α-cristobalite SiO2(101) with a single-silanol density of 4.9 nm⁻², band of the rock of CH3 bonded to Si (mixed with the antisymmetric Si-C stretch of CH3 bonded to Si; the 2nd highest in wavenumber of 3 such; 2 modes per cell) at the reacting site before the step O-SiMe3* + AlCl3 → O-AlCl2* + SiMe3Cl (earlier: SiMe3(NMe2) binds at O-H and loses NMe2 as HNMe2), 1.6 nm² cell / GGA-PBEsol (remark: not checked against measurements) / infrared intensity (per cell, field normal to the surface): 0.4 km/mol
Si (001) (2×1 phase, H-capped elsewhere), band of the symmetric C-H stretch of CH3 bonded to Si (one mode per cell) at the reacting site after the step SiH3CH3(g) → SiH3* + CH3* (at the two atoms of one dimer (bare Si and bare Si)), 2.4 nm² cell / GGA-PBEsol (remark: not checked against measurements; the product may have lower forms) / infrared intensity (per cell, field normal to the surface): 1.1 km/mol
β-Si3N4(0001) surface terminated with 6.0 NH2 and 6.0 NH per nm², band of the C-C stretch of CH3 bonded to C (mixed with the rock of CH3 bonded to C; the 2nd highest in wavenumber of 3 such; 2 modes per cell) at the reacting site after the step N-H* + Mo(NtBu)2(NMe2)2 → N-Mo(NtBu)2(NMe2)* + HNMe2, 1.5 nm² cell / GGA-PBEsol (remark: not checked against measurements; the product may have lower forms; rough, from few k-points) / infrared intensity (per cell, summed over both in-plane directions): 9.6 km/mol